GGA-PBEsol gives the (112̄0) AgGaNBr surface (space group R3m) (5.0 Å slab) a surface energy γ of 0.64 J m⁻².

MACE-MPA-0 (machine-learned potential) gives the (110) Nb₂CrFe surface (space group P4/mmm) (4.3 Å slab) a surface energy γ of 2.04 J m⁻².

MACE-MPA-0+D3(BJ) (machine-learned potential) gives the (101̄0) wurtzite ZnTe surface (space group P6₃mc) (3.7 Å slab) a surface energy γ of 0.34 J m⁻². When ZnTe (F-43m) is measured, the surface energy is 0.56 J/m² ((110) face, fracture energy, fracture experiments).

non-SCC DFTB (tight binding) gives the (101̄0) SiC surface (space group P6₃/mmc) (9.9 Å slab) a surface energy γ of 1.44 J m⁻². Experiment gives SiC (hexagonal, P63mc) a mean surface energy of 3 J/m².

r2SCAN meta-GGA predicts that the (100) VCoNiSi₆ surface (space group I4mm) (3.6 Å slab) (remark: doubtful: it includes the strain energy of another functional's geometry) has a surface energy γ of 1.59 J m⁻².

GGA-PBE gives the (100) Cu2Sb-type MnAlGe surface (7.7 Å slab) (remark: doubtful: it includes the strain energy of another functional's geometry) a surface energy γ of 1.35 J m⁻².

GGA-PBEsol gives the (100) surface of PdPtSn8 (space group C222) (6.4 Å film) a surface energy γ of 0.58 J m⁻².

PW91 predicts that the (001) surface of CoNiSi2 (space group P21) (4.4 Å film) (remark: doubtful: it includes the strain energy of another functional's geometry) has a surface energy γ of 1.40 J m⁻².